Simulation summary

- Mo(110) surface with a (2×1) O overlayer at 0.5 ML occupying threefold hollow sites, etch step *Mo + *OH + HBr(g) → *Mo-Br + H2O(g) (HBr turning OH into H2O; once the site has reacted with 1 HBr), simulation cell with a 1.12 nm² cross-section parallel to the surface: r2SCAN+rVV10 (remark: not checked against measurements; other bonds change too) overall reaction energy at the most favorable site found, separated reactants to separated products -0.79 eV
- ferroelectric o-phase (Pca21) Hf0.5Zr0.5O2 (001) layer between two grounded N-terminated TiN (111) contacts, 10-cation-layer ordered-alloy film, NaCl-type TiN coherently strained to it, single domain, atomically abrupt interfaces, cubic fluorite as the polarization reference: r2SCAN+rVV10 (remark: the same calculation in HSE06 missed its lab check; an electrode reconstructed) electron injection barrier at the electrode from which the polarization points away 2.61 eV, electron SBH at the interface on the head side of the polarization vector 4.27 eV, φBp at the interface where P points from the electrode into the film 2.01 eV, hole barrier Φh at the interface with positive bound polarization charge 0.36 eV
- an O vacancy with added F near the interface of Al2O3 on As-terminated In0.5Ga0.5As(001), 5.2 Å into the amorphous Al2O3 from interface 1, the upper As-terminated (001) face of In0.5Ga0.5As against Al2O3: hybrid DFT (HSE06) (remark: one site in one model; a lower structure may be missing; not checked against measurements) E_pass (vs. F2 molecules, EF at In0.5Ga0.5As midgap, exothermic if negative) -5.23 eV, passivation reaction energy (negative if exothermic) from HF, releasing 1/2 H2, Fermi level at mid-gap of In0.5Ga0.5As -2.32 eV
- In vacancy decorated with 2 H atoms near the amorphous HfO2/amorphous In2O3 interface, 0.8 Å deep in a-In2O3, measured from interface 1: hybrid DFT (HSE06) (remark: one site in one model; includes a wider rearrangement of the stack; not checked against measurements) DFT reaction energy of passivation against H2 molecules, EF at mid-gap in amorphous In2O3 (negative values exothermic) -4.22 eV
- amorphous In-Ga-Zn oxide (In:Ga:Zn = 2:3:1), O atom (bonded to 1 Ga and 3 Zn at 1.88 to 2.07 Å), defect-free, quenched sample 5: HSE06 on r2SCAN geometries (remark: such values missed their lab check; a learned potential made the glass) ¹⁷O quadrupole coupling C_Q (eQV_zz/h) -2.15 MHz
- amorphous oxide of In and Ga in the atomic ratio 2:1, O atom (of a hydroxyl; neighbours Ga at 1.89 Å (which has 4 O), In at 2.33 Å (6 O), In at 2.35 Å (6 O); H at 1.003 Å; 1.0 Å from the defect) at interstitial H (charge +1; as a hydroxyl; nearest metals Ga at 2.3 Å, In at 2.4 Å, Ga at 2.6 Å, In at 3.0 Å and In at 3.4 Å): HSE06 ΔSCF on r2SCAN geometries (remark: a learned potential made the glass; without the cell's charged background, about 0.2 eV higher per unit of positive charge) O 1s core-level binding energy shift relative to the O average in the defect-free film 1.50 eV
- luzonite-type Ga0.75Al0.25As, Ag atom occupying a Ga lattice site, chemically ordered alloy: DD-RSH-CAM nearest-neighbour distance dNN of Ag (neighbour: As), charge -2 2.53 Å, Ag displacement from the ideal lattice site, charge state -2 0.00 Å
- gas-phase dissociative electron attachment e⁻ + W(vtms)(CO)4 → W(CO)4⁻ + SiMe3(vinyl), vtms: vinyltrimethylsilane: ωB97M-V//ωB97X-D3(BJ) (remark: not checked against measurements) 0 K thermochemical limit for the reaction 0.26 eV
- BiSbTe3 in P2/m, interstitial N, an ordered alloy: r2SCAN+rVV10 with HSE06 band edges (remark: a lower state may be missing; a further charge may be stable; this method missed its lab check) maximum stable charge state, q_max 0.00 e, lowest thermodynamically stable charge state -1 e
- Ge(100)-(2×1):H,SH (one of each per dimer, SH at the same end of every dimer in a row), band of the Ge-H stretch of GeH bonded to three Ge (4 modes per cell) at the reacting site before the step S-H* + HfCl4 → S-HfCl3* + HCl, cell covering 1.3 square nanometres: DFT-PBEsol (remark: not checked against measurements; rough, from few k-points) in-plane infrared intensity Ix + Iy per cell 180 km/mol
- the reactant complex of the gas-phase protolysis InCl3 + PH3 → In(PH2)Cl2 + HCl, singlet: PW6B95-D3(BJ)//ωB97X-D3(BJ) (remark: not checked against measurements) enthalpy relative to the separated reactants at 298 K -62.3 kJ mol⁻¹
- ZrS2 in P-3m1, 1T phase, slip plane (0001), shear direction [1-100], remaining stresses relaxed to zero: r2SCAN+rVV10 (remark: this method missed its lab check; the indices depend on the axes' setting, which may be turned 180° about c from the usual one) ideal shear strength τ_max (first peak of true stress vs. strain) 0.44 GPa, theoretical strength as a fraction of the shear modulus (τth/μ) 0.044
- single Ru adatom on Ta(110) with Mn in a quarter of its top layer: transition-state theory on RPBE with PBEsol's prefactor (remark: not checked against measurements; the clean slab's structure differs between functionals; the added element's arrangement is assumed) per-path rate constant for hopping in the lowest-barrier direction at 25 °C 1.3 s⁻¹, per-path rate constant for hopping in the lowest-barrier direction at 100 °C 400 s⁻¹, per-path rate constant for hopping in the lowest-barrier direction at 250 °C 270000 s⁻¹, per-path rate constant for hopping in the lowest-barrier direction at 400 °C 1e+07 s⁻¹
- single Ti adatom at a triangular-microfacet step edge (B step) on the (0001) face of Hf: transition-state theory on RPBE with PBEsol's prefactor (remark: the same calculation in r2SCAN+rVV10 missed its lab check on barriers; functionals disagree on its spin; only a scale, as the barrier is under 3 kT) hopping rate per path along the step edge, at its foot, at 25 °C 1.3e+11 s⁻¹, hopping rate per path along the step edge, at its foot, at 100 °C 2.2e+11 s⁻¹, hopping rate per path along the step edge, at its foot, at 250 °C 4.3e+11 s⁻¹, hopping rate per path along the step edge, at its foot, at 400 °C 6.3e+11 s⁻¹
- amorphous oxide of In and Zn in the atomic ratio 1:5, Zn atom (bonded to 4 O; 3.08 Å from the defect) at interstitial H (charge -1; as a hydroxyl; nearest metals Zn at 2.4 Å, Zn at 2.6 Å, Zn at 2.7 Å, Zn at 2.9 Å and Zn at 3.0 Å): DFT (r2SCAN) (remark: not checked against measurements; a learned potential made the glass; it may ionize in a larger cell; metals trap two of the electrons, and in HSE06 such forms are almost never as stable as charge +1; without the cell's charged background, about 0.2 eV higher per unit of positive charge; with the core hole its sign may differ) Zn 1s XPS binding energy shift (initial-state approximation) referenced to the mean of all Zn sites in the defect-free film -0.01 eV, initial-state contribution to the Zn 1s binding energy shift, referenced to the same atom with no defect present 0.01 eV
- exit-channel complex of the gas-phase TaH2(CH3)Cl2 + BH3 → TaH3Cl2 + BH2CH3 ligand exchange, singlet state: ωB97X-D3(BJ) tantalum–carbon distance for the bond that the reaction cleaves 3.77 Å, Mayer bond order of the reaction's scissile Ta–C bond 0.00, boron–hydrogen distance for the bond that the reaction cleaves 1.28 Å, Mayer bond order of the reaction's scissile B–H bond 0.58, Ta–H separation for the bond created by the reaction 1.95 Å, Ta-H Mayer bond order (bond formed by the reaction) 0.37
- hexagonal GaN, Mn atom occupying a Ga lattice site adjacent to the N self-interstitial, charge -1, Cs symmetry, local vibrational mode: the 3rd highest of 3, in a phonon gap: DFT (r2SCAN) (remark: its lab check passed, but had no case like this) harmonic wavenumber shift Δν for ¹⁵N-for-¹⁴N substitution at the defect's nitrogen atom -5.4 cm-1, ¹⁴N → ¹⁵N isotope shift of the harmonic frequency for an N atom 1.43 Å from the defect N atom -6.4 cm-1
- θ-TaN, S–vacancy pair moving on the N sublattice, path: the lowest for long-range travel within one plane: RPBE (remark: not checked against measurements) Em 4.40 eV
- atomic Si (one atom) on free-standing graphene with a single-ring hexavacancy lined by 6 O atoms in place of its rim carbons, at the penetration transition state: r2SCAN+rVV10 (remark: bonds of the sheet break open) frozen-sheet ν̃_harm of the highest guest mode 415 cm-1, 2nd highest harmonic wavenumber of the guest with the sheet frozen 161 cm-1
- ZnO (hexagonal, P63mc) with 6.25% Hf occupancy on the Zn site (2.6×10²¹ cm⁻³), non-SOC calculation, ordered array of charge-neutral dopants, undoped r2SCAN cell parameters, dopant point group 3m: HSE06 on r2SCAN geometries (remark: not checked against measurements; another form is close in energy, and other methods may prefer it) Ω_cell × rms electron–dopant matrix element Mkk′ for k and k′ 0.60 Å⁻¹ apart at 1.05 eV from the band edge 52 eV Å³
- bcc Nb, In–vacancy pair moving on the Nb sublattice, path: the lowest for long-range travel: DFT (r2SCAN) Em 0.65 eV
- gas-phase abstraction SiH(N(CH3)2)3 + Br → Si(N(CH3)2)3 + HBr: ωB97X-D3(BJ) r(Si–H) of the reacting bond in the first reactant 1.49 Å, MBO of the reacting Si–H bond in reactant 1 0.97, q(Si) (Hirshfeld, reactant 1) 0.41 e
- zinc blende GaAs, antisite Ga on the As sublattice adjacent to a Si atom occupying an As lattice site, charge 0, spin 1/2, about C1 symmetry, nucleus: Ga with 3 As at 2.42 to 2.49 Å and 1 Ga at 2.50 Å, 2.5 Å from the atom with the most spin: hybrid DFT (HSE06) (remark: sensitive to the k-mesh; the isotropic part lacks core polarization) smallest-magnitude principal value of the ⁶⁹Ga hyperfine tensor 134 MHz, intermediate-magnitude principal value of the ⁶⁹Ga hyperfine tensor 137 MHz, largest-magnitude principal value of the ⁶⁹Ga hyperfine tensor 235 MHz
- MgO in Fm-3m, vacancy on the Mg sublattice, total spin moment of 3 μB in the +1 charge state and 2 μB in the 0 charge state: r2SCAN + one-dimensional multiphonon theory with HSE06 coupling (remark: one charge would lose its carrier to a band; depends on the cell's size; such values missed their lab check badly, and real capture can be far faster) direct nonradiative multiphonon hole capture cross section at T = 300 K, initial charge state 0 1.5e-18 cm²
- decomposition of adsorbed RhH(PF3)4 to adsorbed RhH(PF3)3 and adsorbed PF3 on Rh(111) with 7.6 preadsorbed H atoms per nm², 1.57 nm² of surface per periodic cell: harmonic transition-state theory on RPBE//rev-vdW-DF2 (remark: may be too fast, as any rise to the separated fragments isn't counted) base-10 logarithm of the reaction probability per incident gas molecule at 300 °C, if not blocked by the layer -18.3
- CH4* → CH3* + H* on Al/Cu-terminated η2-CuAl(001) (axes b < c < a): rev-vdW-DF2 C-H bond length in the transition state (breaking bond) 1.52 Å, modulus of the imaginary harmonic frequency of the transition structure on a rigid slab 1282 cm-1, q_Bader(ads) at the TS -0.53 e, ZPVE correction to the forward barrier height -0.15 eV
- otherwise H-covered Ge(001)-2×1, reaction NH3(g) → NH2* + H* (dissociative adsorption; NH2 goes to the Ge atom and H to the Sn atom) at the two atoms of one dimer (bare Ge and bare Sn), 2.56 nm² cell: rev-vdW-DF2//r2SCAN+rVV10 (remark: not checked against measurements) precursor-state adsorption energy before reaction (negative = bound) -0.98 eV, reaction energy with the separated reactants as the zero of energy, to the product -0.37 eV
- bixbyite In2O3 in Ia-3, Hf atom occupying an In lattice site adjacent to a Zn atom occupying an In lattice site, charge +1, spin 1/2, on the In site with 6 O at a mean 2.19 Å and the In site with 6 O at a mean 2.19 Å, about C1 symmetry, nucleus: O with 1 Zn at 2.06 Å and 3 In at 2.24 to 2.34 Å, 2.6 Å from the atom with the most spin: r2SCAN on HSE06 geometries (remark: a lower, rearranged state exists) electric quadrupole interaction constant eQV_zz/h of O-17 -5.80 MHz, atomic spin population (Voronoi partitioning) 0.319 electrons
- polar orthorhombic (Pca21) HfO2 with Ba on 6.25% of the cation sites and W on 6.25% of the cation sites, stress-free, one quasi-random Hf28Ba2W2O64 cell: DFT (LDA) (remark: not checked against measurements) mean high-frequency relative permittivity 5.34
- reaction Mo((CH3)3CN)2(N(CH3)2)2* → Mo((CH3)3CN)2(CH3NCH2)(N(CH3)2)* + H* on Si-terminated Mo5Si3(110): harmonic transition-state theory on RPBE//rev-vdW-DF2 common logarithm of the rate constant of the back reaction in s⁻¹ per site, at 300 °C and unit coverages 3.3, log10 of the reactive sticking coefficient at 300 °C -34.2
- three-step thermal ALD of Ru on Ru(10-11) using (ethylbenzene)(1,3-cyclohexadiene)Ru, then O3, then H2, doses: 10 Pa for 2 s then 100 Pa for 10 s then 100 Pa for 10 s, with 5 s purges, PhEt: ethylbenzene, chd: 1,3-cyclohexadiene: a mean-field microkinetic model on r2SCAN+rVV10//rev-vdW-DF2 (worse than guessing on published processes) (remark: this model missed its lab check; the model has no sink for the precursor's carbon, so any that stays limits growth; saturation is unsure, as dense layers rebuild the surface) T_min of the ALD window (scan range 50–400 °C) 150 °C
- BN in F-43m, C atom occupying a N lattice site, total spin moment of 1 μB in the 0 charge state and 0 μB in the -1 charge state: hybrid DFT (HSE06) (remark: such energies were too low in their lab check) vertical PL energy, conduction band electron captured by the defect at q = 0 3.89 eV, vertical photoionization energy for hole emission from charge state 0 1.90 eV